DFT results

compound & space group & system & theory & remark & result \\
\hline
hydrogen-covered silicon (110) surface & - & reaction H* + H* → H2(g) (recombinative desorption) at two bonded surface atoms (Ge-H and Ge-H), surface supercell of 1.25 nm² & r²SCAN+rVV10 & this method missed its lab check on barriers; a higher saddle may lie on the way; other bonds change too; the surface rearranged as it relaxed & activation barrier 2.49 eV; reverse barrier height with respect to the products in their adsorbed state 1.01 eV \\
aqueous reaction H2O + H16Si10 (SMILES [SiH2]1[SiH]2[SiH2][SiH]3[SiH2][SiH]1[SiH2][SiH]([SiH2]2)[SiH2]3) → H18OSi10 (SMILES O[SiH]1[SiH2][SiH]2[SiH2][SiH]([SiH3])[SiH2][SiH]([SiH2]1)[SiH2]2) & - & 1 M in pure H2O, no dissociation, no explicit solvent waters & r²SCAN-D4/SMD//B3LYP-D4 & checked against only a few measurements & Δ$_{r}$G(25 °C) -17.6 kJ mol⁻¹ \\
bulk SiGe (F-43m) in which 3.7% of the silicon sites are occupied by boron (impurity density 8.7×10²⁰ cm⁻³) & - & ordered alloy, periodically repeated neutral dopants, lattice constants fixed at the undoped r2SCAN values, no SOC & LAK on r²SCAN geometries & not checked against measurements & M$_{rms}$·V$_{cell}$ for dopant scattering of holes (q = 0.65 Å⁻¹, states 0.43 eV from E$_{v}$) 15 eV Å³ \\
RuSi & Pm$\bar{3}$m, no. 221 & Cl atom occupying a Si lattice site & r2SCAN & not checked against measurements & relative formation energy of Cl (most stable site = 0) under extreme Ru-rich conditions, at which a native defect forms at no energy cost 0.00 eV; relative formation energy of Cl (most stable site = 0) under extreme Si-rich conditions, at which a native defect forms at no energy cost 0.41 eV; E$_{f}$ − E$_{f}$,min for Cl sites at mid-range chemical potentials 0.00 eV \\